Calculated properties

Formula & Symmetry & System & Theory & Remark & Result \\
\hline
Zn$_{2}$HgSnS$_{4}$ & #121 & -3% biaxial strain in the (001) plane, other dimensions held & HSE06 & - & mean nearest-neighbour distance 2.403 Å; shortest center-to-vertex distance in the Zn coordination polyhedron 2.330 Å; distance from Zn to its farthest first-shell neighbor 2.330 Å \\
AlMoOF$_{2}$ & #123 & on the lattice of MoInOF2 & r²SCAN & - & mean nearest-neighbour distance 2.221 Å; mean bond length between the Al site and its 12 nearest neighbours 2.967 Å \\
Cr3Si-type Nb$_{3}$Si & - & -2.25% biaxial strain in the (001) plane, other dimensions held & r²SCAN & - & mean nearest-neighbour distance 2.561 Å; shortest center-to-vertex distance in the Nb coordination polyhedron 2.451 Å; distance from Nb to its farthest first-shell neighbor 3.113 Å \\
Cd$_{2}$MgCl$_{6}$ & #12 & on the lattice of MgZn2Cl6 & r²SCAN+rVV10 & - & mean nearest-neighbour distance 2.519 Å; mean bond length between the Cd site and its 6 nearest neighbours 2.580 Å \\
CuNiLa$_{2}$Si$_{4}$ & #38 & +2.4% biaxial strain in the (001) plane, other dimensions held & r²SCAN & - & mean nearest-neighbour distance 2.583 Å; shortest center-to-vertex distance in the Cu coordination polyhedron 2.403 Å; distance from Cu to its farthest first-shell neighbor 2.506 Å \\
Zn$_{4}$O$_{3}$S & #121 & +1.6% uniaxial strain along [110], other dimensions held & HSE06 & - & mean nearest-neighbour distance 2.045 Å; shortest center-to-vertex distance in the O coordination polyhedron 2.004 Å; distance from O to its farthest first-shell neighbor 2.035 Å \\
Mn$_{2}$SrN$_{3}$ & #63 & on the lattice of BaMn2N3 & r²SCAN & - & mean nearest-neighbour distance 2.001 Å; mean bond length between the Sr site and its 18 nearest neighbours 3.293 Å \\
Ru$_{3}$LiC & #221 & on the lattice of LiFe3C & GGA-PBEsol & - & mean nearest-neighbour distance 2.021 Å; mean bond length between the Ru site and its 2 nearest neighbours 1.867 Å \\
SrGeF & R-3m & +2.25% shear strain between [1-100] and [11-20] & HSE06 & - & mean nearest-neighbour distance 2.522 Å; shortest center-to-vertex distance in the Sr coordination polyhedron 2.509 Å; distance from Sr to its farthest first-shell neighbor 2.534 Å \\
Au$_{2}$RuO$_{5}$ & #107 & on the lattice of RuCu2O5 & r²SCAN+D3(BJ) & - & mean nearest-neighbour distance 1.866 Å; mean bond length between the Au site and its 4 nearest neighbours 1.987 Å \\
Lu$_{6}$TeO$_{12}$ & #148 & on the lattice of Bi6TeO12 & r²SCAN & - & mean nearest-neighbour distance 2.191 Å; mean bond length between the Lu site and its 7 nearest neighbours 2.493 Å \\
FeCdGa5 & Ama2 & on the lattice of FeAl5Cd & r²SCAN & - & mean nearest-neighbour distance 2.504 Å; mean bond length between the Ga site and its 11 nearest neighbours 2.795 Å \\
Pd$_{4}$FeV & #65 & on the lattice of NbFePd4 & GGA-PBEsol & doubtful & mean nearest-neighbour distance 2.648 Å; mean bond length between the V site and its 12 nearest neighbours 2.680 Å \\
Ni$_{4}$PdIrGe$_{4}$Si$_{2}$ & #107 & +2.4% biaxial strain in the (100) plane, other dimensions held & r²SCAN & - & mean nearest-neighbour distance 2.400 Å; shortest center-to-vertex distance in the Si coordination polyhedron 2.322 Å; distance from Si to its farthest first-shell neighbor 2.763 Å \\
Ti$_{3}$HfO$_{8}$ & #8 & +2% biaxial strain in the (001) plane, other dimensions held & r²SCAN & - & mean nearest-neighbour distance 1.952 Å; shortest center-to-vertex distance in the O coordination polyhedron 1.905 Å; distance from O to its farthest first-shell neighbor 2.124 Å \\
In2Ga2AsSb3 & R-3m & -2.25% uniaxial strain along [0001], other dimensions held & r²SCAN & - & mean nearest-neighbour distance 2.817 Å; shortest center-to-vertex distance in the In coordination polyhedron 2.816 Å; distance from In to its farthest first-shell neighbor 3.066 Å \\
WTiZr$_{2}$N$_{4}$ & #12 & -1.5% biaxial strain in the (100) plane, other dimensions held & r²SCAN & - & mean nearest-neighbour distance 2.143 Å; shortest center-to-vertex distance in the Zr coordination polyhedron 2.214 Å; distance from Zr to its farthest first-shell neighbor 2.252 Å \\
PtRbCsH$_{4}$ & #119 & +2% uniaxial strain along [100], other dimensions held & HSE06 & - & mean nearest-neighbour distance 2.065 Å; shortest center-to-vertex distance in the Cs coordination polyhedron 3.106 Å; distance from Cs to its farthest first-shell neighbor 3.116 Å \\
InZnPd$_{4}$Sc$_{2}$ & #166 & +1.5% biaxial strain in the (11-20) plane, other dimensions held & r²SCAN & - & mean nearest-neighbour distance 2.748 Å; shortest center-to-vertex distance in the Zn coordination polyhedron 2.726 Å; distance from Zn to its farthest first-shell neighbor 2.822 Å \\
semseyite (Pb$_{9}$Sb$_{8}$S$_{21}$) & - & +2.25% shear strain between [100] and [010] & HSE06 & - & mean nearest-neighbour distance 2.536 Å; shortest center-to-vertex distance in the S coordination polyhedron 2.394 Å; distance from S to its farthest first-shell neighbor 3.301 Å \\
Sn$_{2}$BiScBa$_{2}$O$_{9}$ & #65 & on the lattice of Ba2ScBiPb2O9 & r²SCAN & - & mean nearest-neighbour distance 2.243 Å; mean bond length between the Sn site and its 6 nearest neighbours 2.103 Å \\
AlRuCrHf & #216 & +2.4% biaxial strain in the (111) plane, other dimensions held & r²SCAN & - & mean nearest-neighbour distance 2.711 Å; shortest center-to-vertex distance in the Ru coordination polyhedron 2.702 Å; distance from Ru to its farthest first-shell neighbor 2.782 Å \\
ZnSn$_{3}$Cu$_{2}$O$_{6}$ & #99 & on the lattice of Cd2Sn3ZnO6 & r²SCAN+rVV10 & - & mean nearest-neighbour distance 2.054 Å; mean bond length between the Cu site and its 4 nearest neighbours 1.974 Å \\
AlNiMoTa & #216 & +1.5% uniaxial strain along [001], other dimensions held & r²SCAN & - & mean nearest-neighbour distance 2.685 Å; shortest center-to-vertex distance in the Mo coordination polyhedron 2.685 Å; distance from Mo to its farthest first-shell neighbor 2.685 Å \\